Formula & Theory & Remark & Result \\
\hline
Hf$_{0.6}$Ga$_{0.4}$O$_{1.1}$N$_{0.47}$/InAs heterojunction & dielectric-dependent PBE0 & a learned potential made the glass; this method failed its lab check & computed electronic band gap of the insulating layer 4.316 eV \\
cubic RbAu(110) on a cubic CaSe(100) substrate & r²SCAN+rVV10 & - & W$_{sep}$ 0.43 J/m2; shortest interfacial contact distance 3.15 Å; interfacial dipole energy -0.57 eV \\
GaS monolayer in contact with Os(10$\bar{1}$0) & r²SCAN+rVV10 & the sheet didn't stay whole & unrelaxed W$_{sep}$ 1.687 J/m2; interlayer spacing at the contact 2.124 Å; contact work function 5.132 eV; ΔE$_{vac}$ on adding the sheet -0.619 eV \\
α-Ti$_3$SiC$_2$(0001)/tetragonal CdAs$_2$(100) & r²SCAN+rVV10 with HSE06 band edges & this method failed a lab check: a barrier's change between two metals on one substrate & Φ$_{Bn}$ 0.09 eV; Φ$_{Bp}$ 0.82 eV \\